r2SCAN+rVV10 run on Tl2SeBr6 in #87 finished: distance to the next valence band = 0.09 eV
r2SCAN+U shifted to the HSE06 gap run on PaCr2SbO8 in #119 finished: refractive index at 589 nm (across c) = 2.67, refractive index at 589 nm (along c) = 3.04
DFT-r2SCAN run on PtPd5Ti2 in #55 finished: unscreened plasma energy of free electrons = 2.56 eV, lowest plasmon = 9.16 eV, sunlight absorbed by an opaque piece = 37 %, daylight through a 10 nm film = 9 %, width of hyperbolic range = 0.00 eV, mean interband ε2 from 800 to 2500 nm = 29
DFT-r2SCAN run on AlHf2B6 in #191 finished: absorption of a small sphere in water (400 to 700 nm) = 13 μm²/μm³, absorption of a small sphere in water (700 to 1350 nm) = 6.8 μm²/μm³
r2SCAN+U run on Mn3AgO8 in #12 finished: elastic constant (C11) = 97.2 GPa, elastic constant (C12) = 56.8 GPa, elastic constant (C13) = 30.9 GPa, elastic constant (C22) = 202 GPa, elastic constant (C23) = 62.2 GPa, elastic constant (C33) = 92.5 GPa
DFT-r2SCAN run on CoGe2 in #225 finished: electrons per atom (filled shells, Co 3d) = 8.1, band centre from the Fermi level (filled shells, Co 3d) = -1.67 eV, electrons per atom (filled shells, Ge 4s) = 1.4, band centre from the Fermi level (filled shells, Ge 4s) = -8.90 eV, electrons per atom (filled shells, Ge 4p) = 2.7, band centre from the Fermi level (filled shells, Ge 4p) = -4.15 eV
DFT-r2SCAN run on Ag2CuZr in #25 finished: electrons per atom (filled shells, Zr 4d) = 3.2, band centre from the Fermi level (filled shells, Zr 4d) = -1.85 eV, electrons per atom (filled shells, Cu 3d) = 9.7, band centre from the Fermi level (filled shells, Cu 3d) = -3.10 eV, electrons per atom (filled shells, Ag 4d) = 9.8, band centre from the Fermi level (filled shells, Ag 4d) = -5.07 eV
DFT-r2SCAN run on AuRh3La2 in #166 finished: interband ε2 (0.5 eV) = 48, interband ε2 (0.75 eV) = 42, interband ε2 (1 eV) = 37, interband ε2 (1.25 eV) = 41, interband ε2 (1.5 eV) = 40, interband ε2 (2 eV) = 21